Computed values

DFT-PBEsol predicts that Mn₃Fe₄Co₂Ni(110) [Pmmm, No. 47] (film thickness 8.0 Å) (remark: doubtful) has a surface energy of 2.87 J/m2.
DFT-PBEsol gives BaAl₂Te₄(100) [P4/nbm, No. 125] (film thickness 8.4 Å) a surface energy of 0.22 J/m2.
DFT-r2SCAN predicts that InSeO₃F(010) [P1̄, No. 2] (film thickness 12.4 Å) (remark: doubtful: it includes the strain energy of another functional's geometry) has a surface energy of 0.50 J/m2.
DFT (LDA) gives Y₃Te₂Se(100) [I4/mmm, No. 139] (film thickness 8.4 Å) (remark: doubtful: it includes the strain energy of another functional's geometry) a surface energy of 0.99 J/m2.